Task: estimate the binary-encounter-Bethe (BEB) theory on Hartree-Fock orbitals with an ωB97M-V threshold result for gaseous Co(SiCl3)(CO)2 (name: dicarbonyl(trichlorosilyl)cobalt) (remark: not checked against measurements; its ionization threshold is unsure; Hartree-Fock's electronic state may differ from DFT's; a ground state's spin is unsure).
Answer: electron-impact ionization rate coefficient (Maxwellian electrons, kT = 2 eV) 4.4e-16 m³/s, electron-impact ionization rate coefficient (Maxwellian electrons, kT = 3 eV) 3.3e-15 m³/s, electron-impact ionization rate coefficient (Maxwellian electrons, kT = 5 eV) 2.2e-14 m³/s and electron-impact ionization rate coefficient (Maxwellian electrons, kT = 10 eV) 1.2e-13 m³/s

Q: What does rev-vdW-DF2//r2SCAN+rVV10 give for atomic O adsorbed on hydroxylated monoclinic HfO2(-111), with 2.3 terminal OH, 2.3 bridging OH and 2.3 H2O per nm² (coverage 0.76 per nm²) (remark: not checked against measurements)?
A: The adsorption energy (negative if bound) is -2.73 eV and the adsorption energy (against half a free O2 molecule) is 0.35 eV.

Q: What does scalar-relativistic r2SCAN give for a two-atom system of uncharged Ca and Nb in free space (lowest electronic state found, spin-unrestricted)?
A: The expectation value of S² (1.2 Å apart) is 3.76, the expectation value of S² (1.3 Å apart) is 3.76, the expectation value of S² (1.4 Å apart) is 3.77, the expectation value of S² (1.5 Å apart) is 3.77, the expectation value of S² (1.6 Å apart) is 3.78 and the expectation value of S² (1.8 Å apart) is 8.80.

Q: What does r2SCAN + Boltzmann transport with a constant mean free path give for orthorhombic ScNiSi3 (Cmmm, no. 65) (r2SCAN structure, axes c < a < b) (remark: not checked against measurements)?
A: The transverse orbital magnetoresistance Δρ/ρ (averaged over three axes, with field times mean free path at 100 T nm) is 2.5 %, the transverse orbital magnetoresistance Δρ/ρ (averaged over three axes, with field times mean free path at 1000 T nm) is 57 %, the longitudinal orbital magnetoresistance Δρ/ρ (averaged over three axes, with field times mean free path at 100 T nm) is 0.90 % and the longitudinal orbital magnetoresistance Δρ/ρ (averaged over three axes, with field times mean free path at 1000 T nm) is 17 %.